Hf2GaN in P63/mmc, partner: Zn(0001), face: (0 0 1) by r²SCAN+rVV10 → r2SCAN+rVV10 work of adhesion W$_{ad}$ with Zn(0001) 3.49 J/m²
W$_9$Nb in P4/mmm, partner: Zn(0001) by r²SCAN+rVV10 → r2SCAN+rVV10 work of adhesion W$_{ad}$ with Zn(0001) 3.35 J/m², adhesion-to-cohesion ratio for contact with zinc (0001) at the r²SCAN-rVV10 level 2.81, γ$_{int}$ with Zn(0001) (r²SCAN+rVV10) 1.04 J/m²